Computed values

formula	system	method	remark	result
Si(111), with one F on each top Si atom	etch step (*Si)SiF3 + HF(g) → *SiH + SiF4(g) (HF breaking the last Si-Si back bond; once the site has reacted with 2 F2), 1.15 nm² cell	transition-state theory on ωB97M-V//r2SCAN+rVV10	r2SCAN+rVV10 missed its lab check on barriers; a lower path may exist; an adsorbed atom starts beneath the surface	base-10 logarithm of the forward rate per unoccupied site in s⁻¹, from the gas at 1 Torr, 25 °C -22.0; base-10 logarithm of the forward rate per unoccupied site in s⁻¹, from the gas at 1 Torr, 250 °C -11.4; base-10 logarithm of the forward rate per unoccupied site in s⁻¹, from the gas at 1 Torr, 600 °C -5.7; log10 k (k in s⁻¹) at 25 °C, starting from the adsorbed state -15.9; log10 k (k in s⁻¹) at 250 °C, starting from the adsorbed state -3.7
fluorine-terminated (0001) surface of α-quartz SiO2 (9.7 F atoms per nm²)	etch step (*O)SiF3 + FNO(g) → *ONO + SiF4(g) (FNO breaking the last Si-O back bond; once the site has reacted with 1 HF), A_cell = 1.44 nm²	transition-state theory on HSE06-D3(BJ)//r2SCAN+rVV10	r2SCAN+rVV10 missed its lab check on barriers; a lower path may exist	log10 of the forward rate per vacant site (s⁻¹) from the gas at a reactant partial pressure of 1 Torr and 25 °C -19.0; log10 of the forward rate per vacant site (s⁻¹) from the gas at a reactant partial pressure of 1 Torr and 250 °C -10.9; log10 of the forward rate per vacant site (s⁻¹) from the gas at a reactant partial pressure of 1 Torr and 600 °C -6.3; log₁₀ of the surface reaction rate constant k (s⁻¹) from the adsorbed state at 25 °C -10.3